{"formula": "gaseous PtH", "case": "name: platinum monohydride", "xc": "binary-encounter-Bethe (BEB) theory on Hartree-Fock orbitals with an ωB97M-V threshold", "remark": "not checked against measurements; its ionization threshold is unsure; Hartree-Fock's electronic state may differ from DFT's", "Maxwellian EII rate coefficient at kT_e = 2 eV [m³/s]": 3e-16, "Maxwellian EII rate coefficient at kT_e = 3 eV [m³/s]": 2.2e-15, "Maxwellian EII rate coefficient at kT_e = 5 eV [m³/s]": 1.3e-14, "Maxwellian EII rate coefficient at kT_e = 10 eV [m³/s]": 5.9e-14}